RPBE predicts that the (0001) face of Ga₂Nb₅N₄ (space group #187) (slab: large) has a RPBE-calculated oxygen adsorption energy ΔE_O* of -0.13 eV.
RPBE predicts that the (100) face of Mo₄SiB₄ (space group #115) has a RPBE-calculated oxygen adsorption energy ΔE_O* of -1.48 eV.
RPBE gives Na₂PdPtIn (space group #9) (remark: +0.61 eV on another face) a RPBE-calculated oxygen adsorption energy ΔE_O* of 0.88 eV.
RPBE gives the (021) face of Ce₂Ni₄Al₃ (space group #64) a RPBE-calculated oxygen adsorption energy ΔE_O* of -2.08 eV, a RPBE-calculated carbon adsorption energy ΔE_C* of 1.92 eV and a carbon adsorption energy minus oxygen adsorption energy calculated with the RPBE functional of 4.01 eV.
RPBE predicts that the (0001) surface of RePt3 (space group R-3m) (slab: large) has a RPBE-calculated oxygen adsorption energy ΔE_O* of 1.95 eV, a RPBE E_ad(OH) of 0.74 eV and a RPBE adsorption energy of O relative to that of OH of 1.21 eV.
RPBE predicts that the (010) face of TlRh₂O₄ (space group #59) (slab: large) (remark: relaxed again to a volume 8% larger than its try's) has a RPBE-calculated oxygen adsorption energy ΔE_O* of 3.14 eV, a RPBE-calculated chlorine adsorption energy ΔE_Cl* of -0.21 eV and an oxygen adsorption energy minus chlorine adsorption energy calculated with the RPBE functional of 3.36 eV.
RPBE gives the (100) face of GaCrO₃ (space group #15) a RPBE-calculated oxygen adsorption energy ΔE_O* of 3.50 eV, a RPBE E_ad(CO) of -0.19 eV and a RPBE adsorption energy of O relative to that of CO of 3.69 eV.
RPBE gives the (112) face of SmPt₂Ge₂ (space group #129) a RPBE-calculated oxygen adsorption energy ΔE_O* of 0.03 eV, a RPBE E_ad(CO) of -0.81 eV and a RPBE adsorption energy of O relative to that of CO of 0.84 eV.
RPBE gives the (110) face of Pd₃Bi₂S₂ (space group #199) a RPBE-calculated oxygen adsorption energy ΔE_O* of 1.17 eV, a RPBE E_ad(CO) of -1.31 eV and a RPBE adsorption energy of O relative to that of CO of 2.48 eV.
RPBE predicts that the (001) face of GaZr₄P₂Te₄ (space group #10) (slab: large) has a RPBE-calculated oxygen adsorption energy ΔE_O* of 1.70 eV.
RPBE predicts that TaNb₂Re₃ (space group #164) has a RPBE-calculated oxygen adsorption energy ΔE_O* of -1.87 eV.
RPBE gives the (001) face of ordered Co₃Ge₀.₅Si₀.₅ (space group #59) (slab: large) a RPBE-calculated oxygen adsorption energy ΔE_O* of 0.27 eV.
RPBE predicts that the (100) face of La₂BC (space group #12) has a RPBE-calculated oxygen adsorption energy ΔE_O* of -2.44 eV.
RPBE gives the (0001) face of Ni₂RuPt₄Ag₂ (space group #164) (slab: large) a RPBE-calculated oxygen adsorption energy ΔE_O* of 2.45 eV, a RPBE E_ad(OOH) of 4.38 eV and a RPBE adsorption energy of O relative to that of OOH of -1.93 eV.
RPBE gives the (20-1) face of Fe₃Sn₄ (space group #12) a RPBE-calculated oxygen adsorption energy ΔE_O* of 0.33 eV, a RPBE E_ad(CO) of -1.00 eV and a RPBE adsorption energy of O relative to that of CO of 1.33 eV.
RPBE gives Ca₂Pd₆Si (space group #166) (remark: +0.85 eV on another face) a RPBE-calculated oxygen adsorption energy ΔE_O* of 0.56 eV.
RPBE gives the (001) face of TlRh₃O₆ (space group #2) (remark: relaxed again to a volume 8% larger than its try's) a RPBE-calculated oxygen adsorption energy ΔE_O* of 1.75 eV, a RPBE-calculated chlorine adsorption energy ΔE_Cl* of -0.61 eV and an oxygen adsorption energy minus chlorine adsorption energy calculated with the RPBE functional of 2.36 eV.
RPBE predicts that the (0001) face of Pt₂Ag₃ (space group #166) has a RPBE-calculated oxygen adsorption energy ΔE_O* of 2.30 eV, a RPBE E_ad(OOH) of 4.24 eV and a RPBE adsorption energy of O relative to that of OOH of -1.94 eV.
RPBE gives the (0001) face of NaSc₆N₂ (space group #164) a RPBE-calculated oxygen adsorption energy ΔE_O* of -3.32 eV.
RPBE predicts that the (001) face of ordered MnCoGe₀.₅Si₀.₅ (space group #99) has a RPBE-calculated oxygen adsorption energy ΔE_O* of -0.42 eV, a RPBE-calculated carbon adsorption energy ΔE_C* of 2.60 eV and a carbon adsorption energy minus oxygen adsorption energy calculated with the RPBE functional of 3.02 eV.
RPBE gives the (211) face of CePd₃S₄ (space group #223) a RPBE-calculated oxygen adsorption energy ΔE_O* of 0.78 eV, a RPBE E_ad(CO) of -0.95 eV and a RPBE adsorption energy of O relative to that of CO of 1.73 eV.
RPBE predicts that the (001) surface of PdPtHg2Bi2 (space group P-1) (remark: relaxed again to a volume 10% larger than its try's) has a RPBE-calculated oxygen adsorption energy ΔE_O* of 1.34 eV, a RPBE E_ad(OOH) of 4.07 eV and a RPBE adsorption energy of O relative to that of OOH of -2.73 eV.
RPBE predicts that the (0001) face of Mo₂Co₃Si Laves phase has a RPBE-calculated oxygen adsorption energy ΔE_O* of -0.65 eV.
RPBE predicts that the (40-41) face of CaMg₃Rh₇P₆ (space group #166) has a RPBE-calculated oxygen adsorption energy ΔE_O* of -0.19 eV, a RPBE E_ad(CO) of -1.12 eV and a RPBE adsorption energy of O relative to that of CO of 0.93 eV.